Heusler Co2FeGe in Fm-3m; DFT-r2SCAN; K0 212 GPa
SrV₄S₈ in R3m, No. 160; DFT-r2SCAN; K0 57 GPa
YNi₅Ge₃ in Pnma, No. 62; DFT-r2SCAN; K0 160 GPa
CuAl3As2Se2 in P-4m2; DFT-r2SCAN; K0 74 GPa
ScNbNi₂Sn₂ in I4̄2d, No. 122; r2SCAN+rVV10; K0 135 GPa
La₄SnTe₃ in I4/mmm, No. 139; r2SCAN+rVV10; K0 58 GPa
ScTiAs in P4/nmm; r2SCAN+rVV10; K0 117 GPa
LiRhTe2 in P-3m1; r2SCAN+rVV10; K0 52 GPa
Fe₂Ni₃ in I4/mmm, No. 139; DFT-r2SCAN; K0 201 GPa
CaNiBN in P4/nmm; DFT-r2SCAN; K0 139 GPa
Cd₂AsI in I4̄2d, No. 122; DFT-r2SCAN; K0 32 GPa
Ca₃Al₃NbSi₂O₁₄ in P321, No. 150; DFT-r2SCAN; K0 113 GPa
CuTh₄Se₃ in I4/mmm, No. 139; r2SCAN+rVV10; K0 102 GPa
ZrNi₂Al₅ in I4/mmm, No. 139; r2SCAN+rVV10; K0 133 GPa
HfTaB₂ in Amm2, No. 38; DFT-r2SCAN; K0 245 GPa
Zr₃Cu₄Ge₂ in P6̄2m, No. 189; DFT-r2SCAN; K0 145 GPa
Cu2ZrIn in Fm-3m; DFT-PBEsol; K0 134 GPa
SrBi₂Te₄ in R3̄m, No. 166; r2SCAN+rVV10; K0 30 GPa
Ca₂Ga₃Ge in P3m1, No. 156; DFT-r2SCAN; K0 54 GPa
Cs₅K₄Au in I4/mmm, No. 139; DFT-r2SCAN; K0 3 GPa
Ti₃W₁₃ in R3̄m, No. 166; DFT-r2SCAN; K0 276 GPa
MgZnSe2 in Pmn21; r2SCAN+rVV10; K0 58 GPa
Ca2B2O5 in P21/c; DFT-r2SCAN; K0 92 GPa
O3-NaCrO₂ in R3̄m, No. 166; DFT-r2SCAN; K0 137 GPa